Task: estimate the BEEF-vdW result for WO3 (P2_1/c, #14).
Answer: formation energy per atom -2.2 eV atom⁻¹
Experimentally, WO3 (phase not stated) has a formation enthalpy of -836.8 kJ/mol (298 K, nonstoichiometric compound).

Task: estimate the PET-OMAD-S (machine-learned potential) result for Cu4ZrTe4 (I-42m).
Answer: formation energy per atom -0.3 eV atom⁻¹

Task: estimate the optB86b-vdW result for Sn3PbSe2Te2 (Fmm2, #42).
Answer: formation energy per atom -0.4 eV atom⁻¹

Task: estimate the DFT (PBEsol) result for Sn6Se2Te3S (C2, #5).
Answer: formation energy per atom -0.4 eV atom⁻¹

Q: What does SevenNet-0 (machine-learned potential) give for Lu6WS12 (R-3, #148)?
A: The formation energy per atom is -1.7 eV atom⁻¹.

Q: What does r2SCAN meta-GGA give for HgHfF6 (Fm-3m, #225)?
A: The formation energy per atom is -3.1 eV atom⁻¹.

Task: estimate the SOGGA result for YScNi4Ga2 (P-6m2, #187).
Answer: formation energy per atom -0.6 eV atom⁻¹

Q: What does r²SCAN+rVV10 give for Cu2MoBr6 (R-3)?
A: The formation energy per atom is -0.7 eV atom⁻¹.

Q: What does r2SCAN meta-GGA give for Zn5Se2Te3 (I-4m2)?
A: The formation energy per atom is -0.7 eV atom⁻¹.

Q: What does DFT (PBEsol) give for PbCd2S2Se (Cmc21)?
A: The formation energy per atom is -0.5 eV atom⁻¹.

Q: What does HSE06 hybrid DFT give for MgMo2S4 (Fd-3m, #227)?
A: The formation energy per atom is -0.6 eV atom⁻¹.

Task: estimate the N12 result for Ni2ZnGe (P4/mmm).
Answer: formation energy per atom -0.4 eV atom⁻¹